DFT results

## amorphous InGaZnO4 of low density (4.75 g/cm³), O atom (bonded to 2 In and 1 Ga; 2.82 Å from the defect) at an O vacancy (charge 0; the missing O was bonded to 2 Ga and 1 Zn; nearest metals Zn at 1.3 Å, Ga at 1.6 Å, Ga at 1.7 Å, Ga at 3.5 Å and In at 3.8 Å)
HSE06 on r2SCAN geometries results
remark: such values missed their lab check; a learned potential made the glass; the sign means little, as η is near 1
quadrupole coupling C_Q of ¹⁷O: 4.82 MHz